First-principles data

[optB86b-vdW] Mg2SiGeP2As2 in C2, C2 atomic arrangement with 50% mixed pairs (remark: doubtful: it includes the strain energy of another functional's geometry): configurational energy relative to the ordered C2 structure containing 67% unlike pairs = 0.988 meV/atom